Calculated properties

amorphous In-Ga-Zn oxide (In:Ga:Zn = 2:2:1), O atom (bonded to 2 In, 1 Ga and 1 Zn at 1.88 to 2.35 Å), defect-free, quenched sample 2 | r²SCAN (remark: such values missed their lab check; a learned potential made the glass) | NQCC C_Q for ¹⁷O: 2.81 MHz | EFG asymmetry parameter η: 0.53
aqueous-phase H2O2/NH3 oxidation of the Si–Si bond in a Si(SiH3)(OH)2-SiH3 cluster representing silicon, 3 more explicit waters, c(etchant) = 1 mol/L, etchant preassembled, oxidation in multiple steps | r²SCAN-D4/SMD//B3LYP-D4 (remark: this method missed its lab check; the change with temperature is unreliable) | base-10 logarithm of the per-bond Eyring rate in s⁻¹ at 80 °C and a pre-associated etchant concentration of 1 mol L⁻¹: 4.2
CN_ad → Cad + N_ad on the (111) surface of Ni | rev-vdW-DF2 (remark: not checked against measurements) | reaction energy E_rxn, non-interacting separate adsorbates: 0.42 eV
Al(C2H5)(CH3O)* → Al(CH3O)* + C2H5* on Al-terminated Al3Ta(110) | rev-vdW-DF2 (remark: this method puts whole depositions too far uphill) | reaction energy E_rxn, non-interacting separate adsorbates: 0.84 eV
TiP-type HfP | rev-vdW-DF2 | average volume per atom: 17.9 Å^3/atom
interstitial O in a stack of orthorhombic Hf0.5Zr0.5O2 between TiN(111) electrodes, 1.4 Å from the outermost atomic plane of the electrode at interface 1, 6.3×10¹³ cm⁻² | HSE06 (remark: one site in one model; run without spin) | Bader electron transfer from the defect to the electrode: -0.79 | Bader charge of the O atom: -1.48 e
α-cristobalite SiO2(101) with 4.9 × 10¹⁴ F atoms per cm², ligand transfer F* + SOCl2 → Cl* + SOFCl, which hands Cl to a top Si atom (originally bonded to 3 O and 1 F), cell area 1.63 nm² | r²SCAN+rVV10 (remark: not checked against measurements) | E_ads of the reactant prior to reaction (more negative = stronger binding): -0.36 eV | ΔE_rxn (separated reactants → separated products): 0.48 eV | ΔE_rxn (separated reactants → adsorbed products, before desorption): 0.28 eV | desorption energy of the product molecule: 0.20 eV
free pair of neutral cobalt and gold atoms, lowest electronic state found, head-on collision, vs. center-of-mass energy | scalar-relativistic MP2 (remark: not checked against measurements; less sure, as one determinant describes the pair poorly) | classical turning point at 1 eV: 1.843 Å | classical turning point at 3 eV: 1.756 Å | classical turning point at 10 eV: 1.584 Å
InGaZnO4 (amorphous), O atom (of a hydroxyl; neighbours In at 2.14 Å (which has 6 O), Zn at 2.21 Å (6 O); H at 0.981 Å; 0.98 Å from the defect) at interstitial H (charge +1; as a hydroxyl; nearest metals Zn at 2.5 Å, Zn at 2.5 Å, In at 2.6 Å, In at 2.8 Å and In at 3.1 Å), broadened by 1 eV, energy scale aligned to the experimental peak of ZnO | r²SCAN with a full core hole (remark: such values missed their lab check; a learned potential made the glass; includes a lasting rearrangement of the glass) | O K-edge absorption onset at a cross section of 0.25 Mb: 532.36 eV | intensity-weighted mean energy of the O K-edge absorption (528–548 eV): 538.97 eV | oxygen K-edge absorption peak energy (1st of 3 peaks): 533.5 eV | O K-edge XAS peak position (peak 2 of 3): 535.8 eV | oxygen K-edge NEXAFS peak position (3rd peak out of 3): 538.4 eV
fcc PdH | r²SCAN+rVV10//rev-vdW-DF2 (remark: not checked against measurements; counts from a falsely ferromagnetic state of an element; has imaginary modes) | heat of formation: -0.08 eV/atom
the reaction Al(Me-amd)Cl* → Al(Me-amd)* + Cl* on Al/Rh-terminated RhAl(110), Me-amd: N,N'-dimethylacetamidinate | optB88-vdW//rev-vdW-DF2 (remark: the same calculation in rev-vdW-DF2 missed its lab check) | barrier height from the adsorbed reactant to the transition state: 0.42 eV
gas-phase reaction GeMe2(OH)2 → GeMe(OH)2 + Me | ωB97M-V//PBE0-D3(BJ) | bond dissociation enthalpy, ΔH_298: 334.9 kJ mol⁻¹ | reaction Gibbs free energy at 298 K and 1 bar: 285 kJ mol⁻¹ | reaction Gibbs free energy at 500 K and 1 bar: 250 kJ mol⁻¹ | reaction Gibbs free energy at 700 K and 1 bar: 216 kJ mol⁻¹
intermediate in the aqueous cleavage of the Si-O bond of Si((CH2)3NH2)(OH)2-OSiH3 (a cluster model of a low-k film or a silane's monolayer) by HF2⁻, 3 further explicit waters, etchant at 1 mol/L, associative path; at this point: adduct | B3LYP-D4/C-PCM | interatomic distance r(Si-O) for the bond to the departing group: 1.809 Å | length of the new Si-F bond: 1.767 Å | angle θ between the newly formed bond and the bond to the leaving group (LG): 175 °
zinc-blende BP (F-43m), interstitial O | DD-RSH-CAM (remark: a further charge may be stable; a lower state may be missing; this method missed its lab check) | only stable charge state: 0.00 e
amorphous In-Ga mixed oxide with a molar In-to-Ga ratio of 1:2, Ga atom (neighbours O at 1.89, 1.91 and 2.02 Å; H at 1.79 Å; nearest metal In at 2.79 Å; 1.54 Å from the defect) at an O vacancy holding one H (charge -1; as H on metal; the missing O was bonded to 2 In and 1 Ga; nearest metals Ga at 1.5 Å, In at 2.0 Å, In at 2.4 Å, Ga at 3.0 Å and Ga at 3.4 Å) | r²SCAN ΔSCF (remark: not checked against measurements; a learned potential made the glass; metals trap two of the electrons, and in HSE06 such forms are almost never as stable as charge +1; without the cell's charged background, about 0.2 eV higher per unit of positive charge) | gallium 2p core-level binding energy minus its mean value in the film without defects: -0.46 eV
hydroxylated m-ZrO2(-111) with 4.5 bridging OH/nm², bis(ethylcyclopentadienyl)ruthenium adsorbed on a full inhibitor layer of bis(dimethylamino)dimethylsilane (bound by SiMe2(NMe2)2 + H* → SiC4H12N* + C2H7N; 2.3 per nm²), less one molecule per cell,, supercell area of 1.33 nm² | transition-state theory on rev-vdW-DF2//r²SCAN+rVV10 (remark: not checked against measurements; with estimated vibrations) | Arrhenius E_des for intact molecular desorption at 250 °C: 0.89 eV | log10(k_des/s⁻¹) for molecular desorption at 150 °C: 7.6 | log10(k_des/s⁻¹) for molecular desorption at 250 °C: 9.7 | log10(k_des/s⁻¹) for molecular desorption at 350 °C: 11.0